Q: What does PBE+U give for LiNiFeF₆ (P321, No. 150)?
A: The magnetization M is 0.33 Bohr magnetons per atom.